Simulation summary

Hf3MoRu2, (110) film, about 11 Å thick
functional: r2SCAN
calculated band gap: 0.00 eV

trigonal CsP2RbZn2(11-20) (P-3m1), 6.1 Å film
functional: r2SCAN
calculated band gap: 1.38 eV

hexagonal CuGaLa(10-10) (P-62m), 6.1 Å film
functional: PBEsol
calculated band gap: 0.00 eV

monoclinic Cd2MgO4Zn(010) (C2/m), 4.7 Å film
functional: PBEsol
calculated band gap: 0.00 eV

tetragonal strontium cobalt tungstate(100) (I4/m), 8.3 Å film
functional: HISS
remark: not the ground state
calculated band gap: 2.77 eV

tetragonal AgCa4Pd (P4/mcc)
functional: HSE06
calculated band gap: 0.00 eV

orthorhombic Cl3FK2V(010) (Immm), 12.2 Å film
functional: LDA+U
remark: not the ground state
calculated band gap: 1.61 eV

monoclinic AgBr2I (C2/m)
functional: PBEsol
calculated band gap: 0.30 eV